SrPdCd4 (F-43m) by SevenNet-0 (machine-learned potential) => ΔEf -0.22 eV/atom
CaCu2SiS4 (I-42m, #121), under uniaxial strain of -0.8% in the [100] direction by SevenNet-l3i5 (machine-learned potential) => mean atomic volume 20.0 Å^3/atom
Rh2ZnIn (P4/mmm, #123), -1% biaxial strain parallel to (110) by r2SCAN => (110) out-of-plane strain 0.807 %
SrPdSb (P-6m2, #187), under uniaxial strain of +2% in the [1-100] direction by HSE06 => theoretical electronic band gap 0.00 eV
Sr3Ga2O6 (I4/mmm, #139) by r2SCAN => mean atomic volume 13.6 Å^3/atom
Ta3VO10 (P1) by r2SCAN => direction-averaged hole mass mh (harmonic mean) 4.023 m_e, frequency of the highest optical mode at Γ in the computed cell 961.3 cm⁻¹, energy of mixing ΔE_mix (reference states: Ta2O5 and V2O5, both in space group C2/c) 18.25 meV atom⁻¹
CsTlTe (P3m1) by SevenNet-0 (machine-learned potential) (remark: doubtful: it relaxed to a cell whose proportions differ from the given one's by over 8%) => bulk modulus 13 GPa
HfVSi2O7 (C2, #5) by CHGNet 0.3.0 (machine-learned potential) => lowest optical-branch frequency at the BZ center (negative for an imaginary mode) 103.8 cm⁻¹
HfTiAu2 (P4mm) by r2SCAN => calculated density 14.25 g cm⁻³, average distance from each atom to its closest neighbor 2.788 Å, a 3.414 Å, cell length c 6.199 Å, mean first-shell distance at the Au site 2.979 Å
Al4P3As (P-4m2, #115) by MACE-MPA-0 (machine-learned potential) => mean atomic volume 21.3 Å^3/atom
Ru3Zn (P-6m2) by r2SCAN => a 2.714 Å, cell length c 8.517 Å, calculated density 11.27 g cm⁻³, average distance from each atom to its closest neighbor 2.619 Å, shortest Zn–neighbor distance in the first coordination shell 2.694 Å, longest Zn–neighbour distance in the first coordination sphere 2.714 Å
Cd3HgS3Se (P3m1) by Stillinger-Weber (force field) => mean atomic volume 25.6 Å^3/atom
NbMoN (P31m, #157) by PBEsol => mean atomic volume 12.6 Å^3/atom
TiNiIn (P-62m, #189) by r2SCAN => calculated density 7.754 g cm⁻³, average distance from each atom to its closest neighbor 2.617 Å, a 7.135 Å, cell length c 3.226 Å, average distance from In to its 4 nearest neighbors 2.576 Å
Tl5Cl2Br3 (C2/m, #12) by r2SCAN (remark: doubtful) => direction-averaged hole mass mh (harmonic mean) 0.452 m_e
Ga2Al3PN4 (R3m, #160) by r2SCAN => D(E) averaged from about 0.2 eV below to about 0.2 eV above EF 0.076 states/eV per atom